Computed values

* bond scission of adsorbed CCCH2O that gives CCCHO* and H* on iridium (100): harmonic transition-state theory on rev-vdW-DF2 (remark: this method missed its lab check on barriers) log10 of the forward rate constant in s⁻¹ (200 °C) 4.6, log10 of the forward rate constant in s⁻¹ (300 °C) 6.1, log10 of the forward rate constant in s⁻¹ (400 °C) 7.1, log10 of the backward rate constant in s⁻¹ (300 °C, per site at unit coverages) 1.7